r2SCAN+D3 run on EuTe [P63/mmc] finished: max. atomic moment = 6.91 Bohr magnetons, μ_0M_s = 0.95 T, magnitude of the spin polarization at the Fermi level = 100 %, energy of the lowest non-ferromagnetic order relative to the ferromagnetic state = 5 meV per magnetic atom [lab value: EuTe (NaCl type, Fm-3m): ordered moment = 6.94 μB (for Eu, extrapolated to 0 K)]
PBE run on CoAsO4 [P21/c], no spin finished: G = 117 GPa, Young's modulus (Y) = 292 GPa
r2SCAN+U run on Cr2NbO6 [C2/m] finished: formation energy from the elements = -2.51 eV/atom
DD-r2SCANH with spin-orbit coupling run on Th(SO4)2 [I-4m2] finished: computed energy band gap = 9.35 eV
the RPA on the volume (on PBEsol's orbitals) run on BeMoN2 [P63mc] finished: V_RPA = 8.81 Å³ per atom
PBE run on La3Os2O10 [C2/m] finished: formation energy from the elements = -2.32 eV/atom
HSEsol run on Na2BaSbH [P4/mbm] finished: formation energy from the elements = -0.65 eV/atom
PBE run on SrAu2Si2 [I4/mmm] finished: ρ_calc = 8.82 g/cm^3, E_hull (compound itself excluded from the hull) = -21 meV/atom, energy of cohesion = 3.87 eV/atom, electronic DOS g(E_F) = 0.32 per eV per atom
r2SCAN run on TlCuSe [P4/nmm] finished: ρ_calc = 8.27 g/cm^3, E_hull (compound itself excluded from the hull) = 28 meV/atom, energy of cohesion = 3.13 eV/atom
r2SCAN+U run on V2O3F4 [Ima2] finished: net magnetic moment μ = 0.00 μB/atom
PBE0 run on TiVF6 [Fm-3m] finished: computed lowest direct bandgap = 2.56 eV, ρ_calc = 2.93 g/cm^3
HSEsol run on Ag2S [Cmcm] finished: formation energy from the elements = -0.06 eV/atom [lab value: Ag2S (acanthite, P21/c): formation enthalpy = -32.6 kJ/mol (298.15 K)]
r2SCAN run on YCo4B4 [P42/n] finished: average volume per atom = 10.0 Å³ per atom
r2SCAN+rVV10 run on Li2MgF4 [Cmmm], no spin finished: formation energy from the elements = -3.41 eV/atom
an optimally tuned hybrid (PBE-based, with a spin-orbit correction) run on CsKAu2S4 [P4/mnc] finished: computed E_g,dir − E_g,fund (OT hybrid functional) = 0.48 eV
r2SCAN run on ThCo3B2 [P6/mmm] finished: average volume per atom = 11.3 Å³ per atom